Computed values

Compound & Case & Method & d$_{avg}$ of the bonds involved in the stretching mode [Å] \\
\hline
hydroxylated monoclinic HfO2(-111), with 2.3 terminal OH and 2.3 bridging OH per nm² & band of the O-H stretch of weakly hydrogen-bonded OH bonded to Hf (one mode per cell) at the reacting site before the step (O)2HfCl2* + H2O → (O)2HfCl(OH)* + HCl (earlier: HfCl4 binds at O-H and loses Cl as HCl, then the grafted group loses Cl as HCl to another O-H), 1.3 nm² cell & rev-vdW-DF2 & 0.976 \\